r2SCANh predicts that K8Ba3HgIr4O16 (C2) has a computed bandgap of 1.24 eV.
r2SCAN gives LiTl5Ag4S10 (I-4, No. 82) (temperature: 300, doping: 20) an n-type N_v*K* at 300 K and a carrier density of 10²⁰ cm⁻³ of 0.5, a peak σS² along the most favorable axis relative to σS² along the least favorable axis at equal n-type doping (300 K) of 1.0, a p-type N_v*K* at 300 K and a carrier density of 10²⁰ cm⁻³ of 2.1, a best-to-worst-axis S²σ ratio at 300 K, at the hole concentration that maximizes the best-axis S²σ of 1.3 and a two-signed S(300 K) of -161 uV/K.
r2SCAN gives KSc2Hf5N8 (R-3m, No. 166) an enthalpy of formation of -1.89 eV atom⁻¹.
r2SCAN predicts that Rb2Zn2ThSeS4 (Cmcm) has an incompressibility of 28 GPa.
r2SCAN gives KCuCO3 (C2/m, No. 12) a volume of 13.9 Å3/atom.
r2SCAN predicts that the (101) surface of FeCo2Pd3 (P4/mmm) has a work function of 4.50 eV.
HSE06+D3 predicts that ZnAl2Te4 (Pnma) has a computed bandgap of 2.08 eV.
r2SCAN predicts that ZnH4As2O8 (I-42d, No. 122) has a ρ_calc of 2.97 g/cm³, a decomposition energy (negative if stable) of 40 meV atom⁻¹ and an E_coh per atom of 3.84 eV atom⁻¹.
r2SCAN+rVV10 predicts that ordered Sn0.75Ge0.25Se (100) (Pm, No. 6) (against: TiO2) has an ionization potential (semilocal DFT) of 4.63 eV and an electron affinity at the semilocal level of 3.77 eV.
r2SCAN gives Li3VO4 (I-42m, No. 121) an elastic shear modulus of 39 GPa and an elastic modulus of 99 GPa.
r2SCAN gives RbTl3Cr2V2Cl10F2 (P1, No. 1) (remark: the magnetic order is undecided) a largest site-resolved magnetic moment of 3.33 μB, a magnetic polarization J of 0.00 T and an energetic preference for ferromagnetism over the lowest-lying alternative ordering of -90 meV per magnetic atom.
r2SCAN gives Ti3CuO (130) (Cmcm, No. 63) a work function of 3.83 eV.